We ran DFT (r2SCAN) on tetragonal Sr2Ir4Ga3Ge [P-4m2] and found that its colour CIELAB (L*) is 81, its colour CIELAB (a*) is -1, its colour CIELAB (b*) is 3 and its colour CIELAB (C*) is 3.
When KHgSnBr5 [C2/c] is calculated with r2SCAN+rVV10, the mean Bader basin volume (K) is 23.6 Å³, the mean Bader basin volume (Hg) is 26.8 Å³, the mean Bader basin volume (Sn) is 23.8 Å³ and the mean Bader basin volume (Br) is 41.3 Å³.
We ran DFT (r2SCAN) on Ac2O2S [P-3m1] and found that its electron effective mass is 0.48 m_e.
We ran DFT (r2SCAN) on cubic Hf4Rh7Ge6 [Im-3m] and found that its nearest neighbours (Rh–Ge) is 2.53 Å and its nearest neighbours (Hf–Rh) is 2.87 Å.
We ran r2SCAN+rVV10 on orthorhombic Fr2PtS2 [Immm] and found that its theoretical band gap is 1.41 eV.
We ran DFT (r2SCAN) on orthorhombic LaCo2Ga3 [Cmcm] and found that its field gradient Vzz (La) is -13.0 ×10²¹ V/m², its field gradient's asymmetry (La) is 0.01, its quadrupole coupling size (La) is 64.6 MHz, its highest NQR line (La) is 13.8 MHz, its field gradient Vzz (Co) is 2.23 ×10²¹ V/m² and its field gradient's asymmetry (Co) is 0.14.
When tetragonal SrScIn2 [P4/mmm] is calculated with DFT (r2SCAN), the mean Bader charge (Sr) is 1.25 e, the mean Bader charge (Sc) is 1.37 e and the mean Bader charge (In) is -1.31 e.
We ran DFT (r2SCAN) on monoclinic PdRuO4 [P2_1/c] and found that its electron density of states mass is 2.8 m_e, its effective density of conduction states at 300 K is 1.2e+20 per cm³, its distance to the next conduction band of its spin is 0.05 eV, its hole mass is 3.2 m_e, its hole density of states mass is 5.9 m_e and its effective density of valence states at 300 K is 3.6e+20 per cm³.
When rhombohedral NiTeO2 [R-3m] is calculated with r2SCAN+U, the magnetic moment is 0.00 μB/atom.
We ran hybrid DFT (HSE06) on orthorhombic BaGa2Sb2 [Pnma] and found that its theoretical band gap is 0.43 eV. Measurements on it find a band gap of 0.35 eV (orthorhombic, approximate).
We ran r2SCAN+rVV10 shifted to the HSE06 gap on monoclinic Cs2CePmSe4 [P2/m] (remark: 4f levels left out) and found that its theoretical onset above band gap is 0.28 eV, its onset of direct absorption at 10 per μm is 4.69 eV, its direct absorption at 589 nm is 0.00 per μm and its efficiency of an ideal solar cell 0.5 μm thick by direct absorption is 3.2 %.
When monoclinic CH6N6O [P2_1/c] is calculated with r2SCAN+rVV10, the mean Bader basin volume (C) is 4.3 Å³, the mean Bader basin volume (H) is 2.7 Å³, the mean Bader basin volume (O) is 15.9 Å³ and the mean Bader basin volume (N) is 12.5 Å³.